formula, functional, remark, exchange diffusion barrier with a surface atom [eV]
single Cu adatom on the W(110) surface alloy with 25 at.% Bi in the outermost layer, RPBE, "not checked against measurements; the adatom is metastable, as it's lower once it enters or rearranges the surface; probably depends on the cell's size; the added element's arrangement is assumed", 0.795